LaMnSb2 in P4/nmm by DFT (LDA) (remark: doubtful: it includes the strain energy of another functional's geometry) => E_form -0.5 eV atom⁻¹